compound; space group; theory; formation energy per atom [eV per atom]
rhombohedral Mg2BVO6; #146; PBEsol; -2.6